DFT results

SiO2(101) (α-cristobalite, single SiOH: 4.9 nm⁻²), C atom (in C6H18N3Zr; bonded to 2 H, N and C; one of 2 alike) of the adsorbed product of the step O-Zr(NEtMe)3* + NH3 → O-Zr(NH2)(NEtMe)2* + HNEtMe (earlier: Zr(NEtMe)4 binds at O-H and loses NEtMe as HNEtMe), adsorbate coverage of 0.61 per nm² by HSE06 ΔSCF on r2SCAN+rVV10 geometries (remark: not checked against measurements; the product may have lower forms) -> shift in C 1s binding energy relative to C bonded to 2 H, N and C in gas-phase Zr(NEtMe)4 (TEMAZ) -0.09 eV